Simulation summary

compound & system & method & remark & result \\
\hline
(2×1)-reconstructed Ge(100) surface with each dimer atom capped by a single H & band of the antisymmetric deformation of CH3 bonded to N (mixed with the antisymmetric deformation of CH3 bonded to C; 2 modes per cell) at the reacting site after the step Ge-H* + Hf(NEtMe)4 → Ge-NEtMe* + HfH(NEtMe)3, 1.3 nm² cell & r²SCAN+rVV10 & the product may have lower forms & lower end of the band's harmonic frequency range 1465 1/cm; highest harmonic frequency in the band 1495 1/cm \\
clean Rh(111) surface & band of the in-plane vibration of H bonded to three Rh (the higher in wavenumber of 2 such; 5 modes per cell) at the reacting site before the step SiH3* → SiH2* + H* (earlier: SiH4 dissociates at its bond to H), 1.0 nm² cell & r²SCAN+rVV10 & such values missed their lab check in r2SCAN+rVV10; two H had left the Si atom beforehand, which the equation doesn't show & lower end of the band's harmonic frequency range 709 1/cm; highest harmonic frequency in the band 770 1/cm \\
hydroxylated (101) face of α-cristobalite SiO$_{2}$ with 4.9 OH nm⁻² present as single silanols & band of the antisymmetric N-C stretch of CH3 bonded to N (3 modes per cell) at the reacting site after the step Zn-O-H* + Hf(NMe2)4 → Zn-O-Hf(NMe2)3* + HNMe2 (earlier: ZnMe2 binds at O-H and loses Me as CH4, then H2O replaces the grafted group's Me with OH, releasing CH4), 1.6 nm² cell & r²SCAN+rVV10 & such values missed their lab check in r2SCAN+rVV10; the product may have lower forms & lower end of the band's harmonic frequency range 1147 1/cm; highest harmonic frequency in the band 1177 1/cm; harmonic IR band position for out-of-plane polarization 1175 1/cm; harmonic frequency ω as probed by a surface-parallel IR field 1162 1/cm \\
clean Si(001)-2×1, with its top two layers of Ge & band of the As-H stretch of AsH2 bonded to Ge (2 modes per cell) at the reacting site after the step AsH3(g) → AsH2* + H* (at the two atoms of one dimer (bare Ge and bare Ge)), 2.4 nm² cell & r²SCAN+rVV10 & the product may have lower forms & lower end of the band's harmonic frequency range 2118 1/cm; highest harmonic frequency in the band 2146 1/cm \\
hydroxylated ($\bar{1}$11) surface of monoclinic ZrO$_{2}$ with 4.5 bridging OH groups per nm² & band of the antisymmetric Hf-O stretch of O bonded to Hf and Zr (mixed with the Zr-O stretch of O bonded to Hf and Zr; antisymmetric Zr-O stretch of O bonded to Hf and three Zr; 2 modes per cell) at the reacting site after the step O-H* + O-HfCl3* → (O)2HfCl2* + HCl (earlier: HfCl4 binds at O-H and loses Cl as HCl), 1.3 nm² cell & r²SCAN+rVV10 & such values missed their lab check in r2SCAN+rVV10; the product may have lower forms; less sure, as it couples to atoms that were held & lower end of the band's harmonic frequency range 525 1/cm; highest harmonic frequency in the band 559 1/cm; harmonic IR band position for out-of-plane polarization 536 1/cm; harmonic frequency ω as probed by a surface-parallel IR field 554 1/cm \\
β-Si3N4(0001) with 6.0 OH and 6.0 NH per nm² & band of the symmetric C-H stretch of CH3 bonded to N (6 modes per cell) at the reacting site after the step O-H* + Hf(NMe2)4 → O-Hf(NMe2)3* + HNMe2, 1.5 nm² cell & r²SCAN+rVV10 & such values missed their lab check in r2SCAN+rVV10; the product may have lower forms & lower end of the band's harmonic frequency range 2942 1/cm; highest harmonic frequency in the band 2958 1/cm; harmonic IR band position for out-of-plane polarization 2957 1/cm; harmonic frequency ω as probed by a surface-parallel IR field 2949 1/cm \\
clean Ag(111) surface & band of the antisymmetric deformation of CH3 bonded to N (the higher in wavenumber of 2 such; 2 modes per cell) at the reacting site after the step SiMe3(NMe2) → SiMe3* + NMe2*, 1.2 nm² cell & r²SCAN+rVV10 & such values missed their lab check in r2SCAN+rVV10; the product may have lower forms & lower end of the band's harmonic frequency range 1467 1/cm; highest harmonic frequency in the band 1481 1/cm \\
clean Ru(0001) surface & band of the C-H stretch of CH3 bonded to C (the higher in wavenumber of 2 such; 2 modes per cell) at the reacting site after the step SiH3(NiPr2) → SiH3* + NiPr2*, 1.0 nm² cell & r²SCAN+rVV10 & such values missed their lab check in r2SCAN+rVV10; the product may have lower forms & lower end of the band's harmonic frequency range 3038 1/cm; highest harmonic frequency in the band 3043 1/cm \\
AlN(10$\bar{1}$0) with NH$_{2}$ and H coadsorbed one per site on all first-layer Al and N atoms respectively & band of the bend of NH bonded to three Al (the 3rd highest in wavenumber of 4 such; 2 modes per cell) at the reacting site before the step N-H* + N-Hf(NH2)3* → (N)2Hf(NH2)2* + NH3 (earlier: HfCl4 binds at N-H and loses Cl as HCl, then NH3 replaces the grafted group's Cl with NH2, releasing HCl (three times)), 0.9 nm² cell & r²SCAN+rVV10 & - & lower end of the band's harmonic frequency range 926 1/cm; highest harmonic frequency in the band 939 1/cm \\
fluorinated MgO(111), with 13.1 bridging F per nm² & band of the antisymmetric Mg-F stretch of F bonded to three Mg (mixed with the Mg-F stretch of F bonded to three Mg; motion of the slab's own bonds; 15 modes per cell), 0.9 nm² cell & r²SCAN+rVV10 & such values missed their lab check in r2SCAN+rVV10 & lower end of the band's harmonic frequency range 410 1/cm; highest harmonic frequency in the band 461 1/cm \\
clean Mo(110) surface & band of the antisymmetric deformation of CH3 bonded to Mo and Si (the higher in wavenumber of 2 such; 2 modes per cell) at the reacting site before the step Cl* + SiMe3* → SiMe3Cl (earlier: SiMe3Cl dissociates at its bond to Cl), 1.1 nm² cell & r²SCAN+rVV10 & such values missed their lab check in r2SCAN+rVV10 & lower end of the band's harmonic frequency range 1449 1/cm; highest harmonic frequency in the band 1458 1/cm \\
Si$_{0.5}$Ge$_{0.5}$(100) in which the dimer Si carries OH and the dimer Ge carries H, alternating sides along the row & band of the Si-O stretch of OH bonded to Si (mixed with the bend of OH bonded to Si; motion of the slab's own bonds; the lower in wavenumber of 2 such; 3 modes per cell) at the reacting site before the step O-H* + MoO2Cl2 → O-MoO2Cl* + HCl, 1.2 nm² cell & r²SCAN+rVV10 & one random arrangement of the alloy & lower end of the band's harmonic frequency range 792 1/cm; highest harmonic frequency in the band 813 1/cm; harmonic IR band position for out-of-plane polarization 812 1/cm; harmonic frequency ω as probed by a surface-parallel IR field 802 1/cm \\
clean Al(111) surface & band of the symmetric C-H stretch of CH3 bonded to Si (2 modes per cell) at the reacting site after the step SiMe3* → SiMe2* + Me* (earlier: SiMe3(NMe2) dissociates at its bond to NMe2), 1.1 nm² cell & r²SCAN+rVV10 & such values missed their lab check in r2SCAN+rVV10; the product may have lower forms & lower end of the band's harmonic frequency range 2986 1/cm; highest harmonic frequency in the band 2990 1/cm \\
bare Ir(111) & band of the C-H stretch of CH bonded to two C and Ir (the higher in wavenumber of 2 such; 4 modes per cell) at the reacting site after the step RuCp2 → Ru(C5H5)* + C5H5*, 1.0 nm² cell & r²SCAN+rVV10 & such values missed their lab check in r2SCAN+rVV10; the product may have lower forms & lower end of the band's harmonic frequency range 3151 1/cm; highest harmonic frequency in the band 3180 1/cm \\
GaAs(110), with one OH on each top Ga and one H on each top As & band of the symmetric C-H stretch of CH3 bonded to Si (3 modes per cell) at the reacting site after the step O-H* + SiMe3(NMe2) → O-SiMe3* + HNMe2, 1.4 nm² cell & r²SCAN+rVV10 & the product may have lower forms & lower end of the band's harmonic frequency range 2989 1/cm; highest harmonic frequency in the band 3005 1/cm \\
hydroxylated ($\bar{1}$11) surface of monoclinic HfO$_{2}$ with 2.3 terminal OH/nm² and 2.3 bridging OH/nm² & band of the bend of CH bonded to two C and Hf (mixed with the C-C stretch of CH bonded to two C and Hf; the 3rd highest in wavenumber of 6 such; 4 modes per cell) at the reacting site after the step O-H* + HfCp2Cl2 → O-Hf(C5H5)2Cl* + HCl, 1.3 nm² cell & r²SCAN+rVV10 & such values missed their lab check in r2SCAN+rVV10; the product may have lower forms & lower end of the band's harmonic frequency range 1082 1/cm; highest harmonic frequency in the band 1106 1/cm \\